DFT results

Within r2SCAN on HSE06 geometries, the complex formed by a Ga dopant on a Zr site and the O vacancy in monoclinic zirconium dioxide (charge -2, spin 1/2, on the O site with 3 Zr at a mean 2.09 Å, about C1 symmetry, nucleus: Zr with 7 O at 2.05 to 2.28 Å, 3.38 Å from the atom with the most spin) (remark: hardly checked against measurements for such a metal; much of the isotropic part may be the PAW potential's error; the isotropic part is numerically unsure by about 3 MHz; the orbital term is left out, and may be large; the isotropic part lacks core polarization; in a test radical the isotropic part was over 25% off the all-electron value) is found to have an isotropic ⁹¹Zr hyperfine coupling a of 8.80 MHz.